ZB InP, In-on-P antisite defect (In_{P}), charge +1, spin 3/2, about Td symmetry, nucleus: In with 4 P at 2.55 to 2.57 Å, 6.49 Å from the atom with the most spin, mean of 12 alike; r2SCAN on HSE06 geometries (remark: the isotropic part lacks core polarization; in a test radical the isotropic part was over 25% off the all-electron value); Fermi contact hyperfine parameter a of ¹¹⁵In: 18.7 MHz; axial component of the ¹¹⁵In hyperfine tensor, (A∥ − a_iso)/2: 2.52 MHz
bixbyite In2O3 (Ia-3), Sn on In's site next to Zn on In's site, charge +1, spin 1/2, on the In site with 6 O at a mean 2.19 Å and the In site with 6 O at a mean 2.19 Å, about C1 symmetry, nucleus: In with 6 O at 2.15 to 2.27 Å, 2.27 Å from the atom with the most spin; r2SCAN on HSE06 geometries (remark: a lower, rearranged state exists; the isotropic part lacks core polarization); Fermi contact hyperfine parameter a of ¹¹⁵In: -58.7 MHz; axial component of the ¹¹⁵In hyperfine tensor, (A∥ − a_iso)/2: -1.91 MHz